First-principles data

According to RPBE, the C11b MoSi2(110) / C11b WSi2(110) junction (listed from the bottom up, strained by up to 0.2%, close-packed rows parallel) (remark: the same calculation in r2SCAN missed its lab check; an idealized interface) has a work of adhesion of WSi2 on MoSi2 of 4.12 J/m2. According to r²SCAN, the bcc Mo(110) / bcc W(110) junction (the lowest in energy of 3 small samples, listed from the bottom up, strained by up to 0.3%, close-packed rows parallel, with about 50% of the atoms exchanged at random between the two interfacial planes) (remark: this method missed its lab check; the mixing is imposed, and needn't be stable) has a work of adhesion between Mo (bottom) and W (top), including the demixing energy of 6.60 J/m2. At the GGA-PBEsol level, the hcp Ru(0001) / 7 atomic planes of Ta-terminated rock-salt TaN(111) / 3 atomic planes of hcp Ru(0001) / fcc Cu(111) junction (listed from the bottom up, matched at 12:9:12:13 surface cells, strained by up to 1.4%, each crystal's close-packed rows turned from the last one's by 30° then 30° then 16°) (remark: the same calculation in r2SCAN missed its lab check; an idealized interface; a lower structure may exist) shows an adhesion work at the interface of the bottom Ru with TaN of 6.04 J/m2, a work of adhesion (between the TaN and the Ru) of 5.93 J/m² and a thermodynamic work of adhesion, Ru/upper Cu interface of 3.62 J/m2. At the GGA-PBEsol level, the L12 Al3Sc(111) / 2 atomic planes of rock-salt TiN(001) / L12 Al3Sc(111) junction (bottom to top, 3:10:3 surface-cell matching, strain up to 2.3%, close-packed rows parallel, leads aligned) (remark: the same calculation in r2SCAN missed its lab check; an idealized interface) shows a W_ad (TiN/upper Al3Sc) of 1.45 J/m2. At the RPBE level, the bcc W(110) / 4 atomic planes of W2N (fcc metal with ordered N in half of its octahedral holes)(001) / bcc W(110) junction (listed from the bottom up, matched at 8:3:8 surface cells, strained by up to 3%, each crystal's close-packed rows turned from the last one's by 8° then 8°) (remark: the same calculation in r2SCAN missed its lab check; an idealized interface; a layer is distorted or partly rebuilt; a lower structure may exist) shows an interface work of adhesion, W2N/top W of 4.34 J/m2. At the RPBE level, the junction with 4 atomic layers of bcc Nb(110) sandwiched between two bcc Mo(110) electrodes (bottom-to-top order, ≤3.1% strain, close-packed directions aligned) (remark: the same calculation in r2SCAN missed its lab check; an idealized interface) shows a thermodynamic work of adhesion, Nb/upper Mo interface of 4.85 J/m2. At the GGA-PBEsol level, the hcp Ru(0001) / Lu-terminated C15 Al2Lu(111) junction (layers bottom-up, 4:1 surface cells, max. strain 0.4%, close-packed directions parallel) (remark: the same calculation in r2SCAN missed its lab check; an idealized interface) shows a W_adh, Al2Lu on Ru of 4.36 J/m2. According to RPBE, the bcc W(110) / L10 TiAl(101) junction (listed from the bottom up, matched at 12:6 surface cells, strained by up to 2.4%, close-packed rows parallel) (remark: the same calculation in r2SCAN missed its lab check; an idealized interface) has a W_adh, TiAl on W of 4.08 J/m2. At the GGA-PBEsol level, Ru(0001)/TaN(111)(15 atomic planes, Ta-terminated, rock salt)/Ru(0001), with hcp Ru on both sides (layers given from bottom to top, coincidence supercell of 4:3:4 surface cells, strain ≤ 0.3%, close-packed directions rotated by 30° then 30° from one crystal to the next) (remark: the same calculation in r2SCAN missed its lab check; an idealized interface; a lower structure may exist) shows an interface work of adhesion, TaN/top Ru of 6.05 J/m2. At the r²SCAN level, Rh(111) under a methylated silica monolayer that faces it with 4 hydroxyl groups per Si8O12 cell (model low-k dielectric) (remark: not checked against measurements; an idealized interface; one of the cells came out magnetic) shows a work of adhesion of the interface of 0.121 J/m2. According to GGA-PBEsol, the fcc Ir(111) / 4 atomic planes of hcp Ti(0001) / fcc Ir(111) junction (listed from the bottom up, matched at 16:13:16 surface cells, strained by up to 1.8%, each crystal's close-packed rows turned from the last one's by 14° then 14°, the two leads twinned) (remark: the same calculation in r2SCAN missed its lab check; an idealized interface) has a thermodynamic work of adhesion, Ti/upper Ir interface of 5.81 J/m2. At the GGA-PBEsol level, the fcc Cu(111) / 11 atomic planes of Ta-terminated WC-type TaN(0001) / fcc Cu(111) junction (bottom-up layer order, 4:3:4 surface meshes in the common cell, largest strain 0.4%, in-plane misorientation of close-packed rows 30° between layers 1 and 2 and 30° between layers 2 and 3, crystal axes of the two leads aligned) (remark: the same calculation in r2SCAN missed its lab check; an idealized interface) shows an interface work of adhesion, TaN/top Cu of 4.03 J/m2. According to GGA-PBEsol, the coincidence interface of IrAl(110) with O-terminated α-quartz SiO2(0001) (10:6 surface unit cells, twist angle 0°, in-plane strain in SiO2 of 1.4% and -0.6%) (remark: the same calculation in r2SCAN missed its lab check; an idealized interface; a lower structure may exist; the partner has distorted; the bare oxygen-rich face may have a lower form) has a work of adhesion of the interface of 4.95 J/m2 and a work of separation with each face keeping its interfacial atoms of 6.03 J/m2. According to RPBE, the N-terminated rock-salt TaN(111) / C11b MoSi2(110) junction (listed bottom to top, common cell with 7:3 surface unit cells, peak strain 2.6%, successive crystals' close-packed directions rotated 19°) (remark: the same calculation in r2SCAN missed its lab check; an idealized interface) has a work of adhesion of MoSi2 on TaN of 0.62 J/m2. At the RPBE level, the bcc Mo(110) / 3 atomic planes of Ta-terminated rock-salt TaN(111) / fcc Cu(111) junction (listed from the bottom up, matched at 10:9:12 surface cells, strained by up to 3.8%, each crystal's close-packed rows turned from the last one's by 0° then 29°) (remark: the same calculation in r2SCAN missed its lab check; an idealized interface) shows an adhesion work at the interface of the bottom Mo with TaN of 5.21 J/m2 and an interface work of adhesion, TaN/top Cu of 3.20 J/m2. According to r²SCAN, the fcc Ir(111) / 7 atomic planes of N-terminated WC-type TaN(0001) / fcc Ir(111) junction (bottom layer first, near-coincidence cell with 16, 13 and 16 surface unit cells, strain no more than 1.8%, twist angles between neighbouring crystals' close-packed directions θ_1 = 14°, θ_2 = 14°, leads mutually twinned) (remark: this method missed its lab check; an idealized interface) has an interface work of adhesion, TaN/top Ir of 2.23 J/m2. At the r²SCAN level, the fcc rhodium (111) junction with a 3-atomic-plane N-terminated rock-salt TiN(111) liner (bottom-up layer order, 9:7:9 surface meshes in the common cell, largest strain 1.2%, in-plane misorientation of close-packed rows 19° between layers 1 and 2 and 19° between layers 2 and 3, crystal axes of the two leads aligned) (remark: this method missed its lab check; an idealized interface; it has moments that may be an artifact) shows an interface work of adhesion, TiN/top Rh of 2.79 J/m2. According to GGA-PBEsol, the hcp Ru(0001) / 3 atomic planes of Ta-terminated rock-salt TaN(111) / fcc Rh(111) junction (listed from the bottom up, matched at 4:3:4 surface cells, strained by up to 0.3%, each crystal's close-packed rows turned from the last one's by 30° then 30°) (remark: the same calculation in r2SCAN missed its lab check; an idealized interface) has an adhesion work at the interface of the bottom Ru with TaN of 6.10 J/m2 and an interface work of adhesion, TaN/top Rh of 6.18 J/m2. According to rev-vdW-DF2, the fcc Cu(111) / one sheet of graphene / fcc Cu(111) junction (listed from the bottom up, strained by up to 1.3%, close-packed rows parallel, the two leads aligned, taking the sheet's zigzag rows) (remark: the same calculation in r2SCAN missed its lab check; an idealized interface) has a work of adhesion (between the graphene and the upper Cu) of 0.40 J/m². According to RPBE, the bcc Mo(110) / D023 Al3Zr(114) junction (listed bottom to top, common cell with 16:2 surface unit cells, peak strain 1.9%, successive crystals' close-packed directions rotated 15°) (remark: the same calculation in r2SCAN missed its lab check; an idealized interface) has a W_adh, Al3Zr on Mo of 3.00 J/m2. At the GGA-PBEsol level, the Ti-terminated rock-salt TiN(111) / Al-terminated θ-CuAl2(110) junction (listed bottom to top, common cell with 19:7 surface unit cells, peak strain 1.4%, successive crystals' close-packed directions rotated 10°) (remark: the same calculation in r2SCAN missed its lab check; an idealized interface) shows a work of adhesion of CuAl2 on TiN of 3.31 J/m2. At the GGA-PBEsol level, the hcp Ru(0001) / Pnma Ru2Si(010) junction (listed from the bottom up, matched at 12:2 surface cells, strained by up to 2.6%, each crystal's close-packed rows turned from the last one's by 5°) (remark: the same calculation in r2SCAN missed its lab check; an idealized interface) shows a W_adh, Ru2Si on Ru of 4.88 J/m2. At the r²SCAN level, the bcc Mo(110) / 3 atomic planes of Ta-terminated rock-salt TaN(111) / CsCl-type NiAl(110) junction (layers given from bottom to top, coincidence supercell of 6:5:4 surface cells, strain ≤ 3.6%, close-packed directions rotated by 19° then 25° from one crystal to the next) (remark: this method missed its lab check; an idealized interface) shows an adhesion work at the interface of the bottom Mo with TaN of 5.06 J/m2 and a W_ad (TaN/upper NiAl) of 4.00 J/m2. At the RPBE level, 7 atomic layers of N-terminated rocksalt TiN(111) between CsCl-type RhAl(110) leads (layers given from bottom to top, coincidence supercell of 6:10:6 surface cells, strain ≤ 1.7%, close-packed directions rotated by 19° then 19° from one crystal to the next) (remark: the same calculation in r2SCAN missed its lab check; an idealized interface) shows a W_ad (TiN/upper RhAl) of 1.41 J/m2.